Simulation summary

[DFT (r2SCAN)] Os (P63/mmc), As on Os's site at the I2 stacking fault on (0001) (remark: this method missed its lab check; the reference site may not be converged): Δγ per 1% of sites (dilute random solution estimate) = -48.0 mJ/m²